Computed values

- Ti4Zn (I4/mmm), neutral Ti vacancy (next to 12 Ti), 25-atom cell: MS-PBEl density of states N(E) averaged over approximately EF ± 0.4 eV 1.158 states/eV per atom